* InPd₂Th₂ (P4/mbm), Mg incorporated on the In sublattice (MgIn), 1 in 6: HSE06 energy of substitution 0.79 eV
* Y₆C₂N(010) surface (C2/m), 7.1 Å film: r2SCAN+SOC DOS near E_F (about ±0.2 eV) 0.904 states/eV per atom